First-principles data

formula	system	theory	remark	Co 2p3/2 core-level binding energy relative to EF (calibrated against one experimental peak) [eV]
bare Co(0001)	surface Co atom (bonded to 9 Co, and to S of the adsorbate; 0.1 Å above the adsorbate-free surface's top heavy atom; one of 2 alike) beside intact adsorbed EtSH, coverage 1.19 per nm²	RPBE ΔSCF on r2SCAN+rVV10 geometries	its lab check passed, but had no case like this; its calibration, in a metal, may not carry over; at best metastable, as a reacted form is lower; about the mean of a spin-split line	778.20
Si-terminated bare CoSi₂(111) surface (outermost trilayer Si-Co-Si)	surface Co atom (bonded to 7 Si, and to Cl of the adsorbate; 0.5 Å below the adsorbate-free surface's top heavy atom) beside reacted SiHCl3 (split into Cl2Si (on Co and Si), H (on Si) and Cl (on Co and Si)), surface coverage 0.91 nm⁻²	PBEsol ΔSCF on r2SCAN+rVV10 geometries	its lab check passed, but had no case like this; its calibration, in a metal, may not carry over; other products may be lower	778.32